| Formula | Space group | Theory | Remark | Result |
|---|---|---|---|---|
| Cs2MnCrO4 | C2221 | GGA-PBE | - | maximum magnetic moment on an individual atom 3.60 μB; magnetization 0.23 T; energy by which FM order is favored over the best competing order 40 meV per magnetic atom |
| PrZrAs (praseodymium zirconium arsenide) | I4/mmm, #139 | r²SCAN+rVV10 | 4f moments left out; the magnetic order is undecided | maximum magnetic moment on an individual atom 0.17 μB; magnetization 0.07 T; modulus of the electron spin polarization P(E$_F$) 23 %; energy by which FM order is favored over the best competing order 1 meV per magnetic atom |